Al2GaAs3(010) in Imm2, 6.1 Å slab
functional: SCAN
conduction band minimum below the vacuum level: 4.8 eV

Nb2WMo2(101) in I4/mmm, 12.6 Å slab
functional: GGA-PBE
surface energy per unit area: 3.1 J m-2

B3P2Sb(11-20) in P3m1, 10.2 Å slab
functional: DFT-LDA
remark: doubtful: it includes the strain energy of another functional's geometry
surface energy per unit area: 1.6 J m-2

Hf2Zr2NbN5 in R3m, P substitutional on N (next to 3 Hf and 3 Nb), 1 out of 20
functional: r2SCAN+D3(BJ)
mean density of states in a window of roughly ±0.4 eV centred on EF: 0.300 states/eV per atom